Computed values

According to r2SCAN+U, scaled to measurement, CdMg₂SeS₂ (No. 36) has a Mn²⁺ luminescence energy from r2SCAN+U of 2.38 eV.
According to r2SCAN+U, scaled to measurement, perovskite KMgF3 (Pm-3m) has a Mn²⁺ luminescence energy from r2SCAN+U of 2.07 eV.
At the r2SCAN+U, scaled to measurement level, Ca₃SrO₄ (No. 166) shows a Mn²⁺ luminescence energy from r2SCAN+U of 2.09 eV.
At the r2SCAN+U, scaled to measurement level, Mg₃NF₃ (No. 221) shows a Mn²⁺ luminescence energy from r2SCAN+U of 1.84 eV.